Q: What does PBEsol give for Ca/Sn co-substituted wurtzite GaN with cation-site fractions of 4.17% Ca and 4.17% Sn (0 GPa, Ga44Ca2Sn2N48 quasirandom supercell, single configuration, one polar domain) (remark: the same calculation in r2SCAN+rVV10 missed its lab check)?
A: The piezoelectric charge coefficient (d33) is 3.5 pm/V, the piezoelectric charge coefficient (d31) is -1.8 pm/V, the piezoelectric charge coefficient (d15) is -3.8 pm/V and the substrate-clamped piezoelectric response d33,f along c is 2.46 pm/V.

Q: What does LDA give for the polar Pca2₁ phase of HfO2 with 3.12 cat.% La and 3.12 cat.% V (0 GPa, Hf30LaVO64 quasirandom supercell, single configuration, single domain, 1-axis on the long axis, 3-axis on the polarization vector as defined from cubic fluorite) (remark: not checked against measurements)?
A: The piezoelectric charge coefficient (d33) is -4.3 pm/V, the piezoelectric charge coefficient (d31) is -9.6 pm/V, the piezoelectric charge coefficient (d32) is -2.9 pm/V, the piezoelectric charge coefficient (d15) is -6.3 pm/V, the piezoelectric charge coefficient (d24) is 5.7 pm/V and the substrate-clamped piezoelectric response d33,f along c is -7.07 pm/V.

Task: estimate the PBEsol result for wurtzite GaN with Sr on 25% of the cation sites and Ti on 25% of the cation sites (stress-free, one quasi-random Ga24Sr12Ti12N48 cell, single domain) (remark: the same calculation in r2SCAN+rVV10 missed its lab check).
Answer: piezoelectric charge coefficient (d33) 11.0 pm/V, piezoelectric charge coefficient (d31) -4.4 pm/V, piezoelectric charge coefficient (d15) -5.0 pm/V and substrate-clamped piezoelectric response d33,f along c 6.51 pm/V

Q: What does HSE06 give for the polar Pca2₁ phase of Hf0.5Zr0.5O2 with 3.12 cat.% Al and 3.12 cat.% P (0 GPa, Hf15Zr15AlPO64 quasirandom supercell, single configuration, single domain, 1-axis on the long axis, 3-axis on the polarization vector as defined from cubic fluorite) (remark: not checked against measurements; uncertain, as one strain is very soft)?
A: The piezoelectric charge coefficient (d33) is -2.1 pm/V, the piezoelectric charge coefficient (d31) is -8.9 pm/V, the piezoelectric charge coefficient (d32) is -2.4 pm/V, the piezoelectric charge coefficient (d15) is -10.2 pm/V and the piezoelectric charge coefficient (d24) is 4.4 pm/V.

Q: What does r2SCAN give for orthorhombic Pca2_1 HfO2 with Y and Ce on 6.25% and 3.12% of the cation sites and compensating V_O on 1.56% of the O sites (0 GPa, Hf29Y2CeO63 quasirandom supercell, single configuration, single domain, 1-axis on the long axis, 3-axis on the polarization vector as defined from cubic fluorite) (remark: not checked against measurements)?
A: The piezoelectric charge coefficient (d33) is -1.6 pm/V, the piezoelectric charge coefficient (d31) is -3.0 pm/V, the piezoelectric charge coefficient (d32) is -2.0 pm/V, the piezoelectric charge coefficient (d15) is -2.8 pm/V, the piezoelectric charge coefficient (d24) is 6.8 pm/V and the substrate-clamped piezoelectric response d33,f along c is -3.13 pm/V.

Task: estimate the LDA result for wurtzite AlN with Fe on 8.33% of the cation sites (stress-free, one quasi-random Al44Fe4N48 cell, single domain) (remark: the same calculation in r2SCAN+rVV10 missed its lab check; the gap is narrow, which makes responses unsure).
Answer: piezoelectric charge coefficient (d33) 6.1 pm/V, piezoelectric charge coefficient (d31) -2.6 pm/V, piezoelectric charge coefficient (d15) -3.0 pm/V and substrate-clamped piezoelectric response d33,f along c 4.41 pm/V

Q: What does PBEsol give for K-doped polar orthorhombic Hf0.5Zr0.5O2 (Pca2₁) with K on 6.25% of cation sites and charge-compensating vacancies on 4.69% of O sites (0 GPa, Hf15Zr15K2O61 quasirandom supercell, single configuration, single domain, 1-axis on the long axis, 3-axis on the polarization vector as defined from cubic fluorite) (remark: not checked against measurements; a more distorted form of the stress-free polar phase is lower)?
A: The piezoelectric charge coefficient (d33) is -1.7 pm/V, the piezoelectric charge coefficient (d31) is -1.5 pm/V, the piezoelectric charge coefficient (d32) is -4.0 pm/V, the piezoelectric charge coefficient (d15) is -2.6 pm/V, the piezoelectric charge coefficient (d24) is 6.5 pm/V and the substrate-clamped piezoelectric response d33,f along c is -3.56 pm/V.

Task: estimate the r²SCAN+rVV10 result for Al-doped polar orthorhombic Hf0.25Zr0.75O2 (Pca2₁) with Al on 6.25% of cation sites and charge-compensating vacancies on 1.56% of O sites (0 GPa, Zr23Hf7Al2O63 quasirandom supercell, single configuration, single domain, 1-axis on the long axis, 3-axis on the polarization vector as defined from cubic fluorite) (remark: not checked against measurements; functionals disagree widely).
Answer: piezoelectric charge coefficient (d33) -2.0 pm/V and substrate-clamped piezoelectric response d33,f along c -3.94 pm/V

Q: What does r2SCAN give for wurtzite GaN with Sr on 4.17% of the cation sites and Ge on 4.17% of the cation sites (stress-free, one quasi-random Ga44Sr2Ge2N48 cell, single domain) (remark: the same calculation in r2SCAN+rVV10 missed its lab check)?
A: The piezoelectric charge coefficient (d33) is 2.7 pm/V, the piezoelectric charge coefficient (d31) is -1.4 pm/V, the piezoelectric charge coefficient (d15) is -3.4 pm/V and the substrate-clamped piezoelectric response d33,f along c is 1.96 pm/V.

Q: What does r2SCAN give for Li/Y co-substituted wurtzite ZnO with cation-site fractions of 8.33% Li and 8.33% Y (0 GPa, Zn40Li4Y4O48 quasirandom supercell, single configuration, one polar domain) (remark: the same calculation in r2SCAN+rVV10 missed its lab check)?
A: The piezoelectric charge coefficient (d33) is 23.0 pm/V, the piezoelectric charge coefficient (d31) is -10.5 pm/V, the piezoelectric charge coefficient (d15) is -14.6 pm/V and the substrate-clamped piezoelectric response d33,f along c is 10.15 pm/V.

Q: What does LDA give for Ti-doped wurtzite Zn0.67Mg0.33O with Ti on 4.17% of cation sites and charge-compensating vacancies on 4.17% of cation sites (0 GPa, Zn28Mg16Ti2O48 quasirandom supercell, single configuration, one polar domain) (remark: the same calculation in r2SCAN+rVV10 missed its lab check)?
A: The piezoelectric charge coefficient (d33) is 38.1 pm/V, the piezoelectric charge coefficient (d31) is -13.7 pm/V, the piezoelectric charge coefficient (d15) is -10.1 pm/V and the substrate-clamped piezoelectric response d33,f along c is 16.18 pm/V.

Task: estimate the r2SCAN result for Ca/Nb co-substituted wurtzite GaN with cation-site fractions of 8.33% Ca and 4.17% Nb (0 GPa, Ga42Ca4Nb2N48 quasirandom supercell, single configuration, one polar domain) (remark: the same calculation in r2SCAN+rVV10 missed its lab check).
Answer: piezoelectric charge coefficient (d33) 4.4 pm/V, piezoelectric charge coefficient (d31) -2.0 pm/V, piezoelectric charge coefficient (d15) -3.3 pm/V and substrate-clamped piezoelectric response d33,f along c 3.04 pm/V